Compound, Space group, Theory, Remark, Energy of mixing from YWN3 and LuWN3 in the C2/c structure [meV/atom]
YLuW₂N₆, C2/c, rSCAN, doubtful: it includes the strain energy of another functional's geometry, 10.85